Computed values

wurtzite aluminum nitride in #186, tantalum on the aluminum site, 0 charge state, spin-1, near-C_3v symmetry / HSE06 / total spin population on the Al atoms 0.26 electrons / total spin population on the N atoms 0.44 electrons / total spin population on the Ta atoms 1.30 electrons
sapphire (alumina), zinc on the aluminum site paired with a vacancy on the aluminum sublattice, spin-3/2 center with charge -1 and roughly C1 symmetry / DD-PBE0 on HSE06 geometries (remark: the ground state is unsure) / total spin population on the Al atoms -0.04 electrons / total spin population on the O atoms 3.01 electrons / total spin population on the Zn atoms 0.03 electrons